We ran HSE06//r2SCAN+rVV10 on Ge(110):H (1 ML H on the top Ge atoms) after adsorption of 8.8 O per nm² (1.36 nm² surface cell) (remark: r2SCAN+rVV10 missed its lab check on level shifts) and found that its highest occupied state of the slab's upper half relative to the vacuum level is -6.09 eV and its LUMO level of the upper half of the slab relative to vacuum is -4.70 eV. We ran PBEsol on HSE06 geometries on Ca on Hf's site next to S on O's site in monoclinic HfO2 in P21/c (charge +1, spin 1/2, on the O site with 3 Hf at a mean 2.08 Å, about C1 symmetry) (remark: this charge is never the stable one) and found that its integrated spin density summed over all Ca sites is 0.02 electrons, its integrated spin density summed over all Hf sites is 0.02 electrons, its integrated spin density summed over all O sites is 0.52 electrons and its integrated spin density summed over all S sites is 0.44 electrons.